Q: What does revTPSS give for indium nitride (InN) (space group P63/mmc) (remark: doubtful: it includes the strain energy of another functional's geometry)?
A: The energy relative to the R3m phase is 235.6 meV per atom.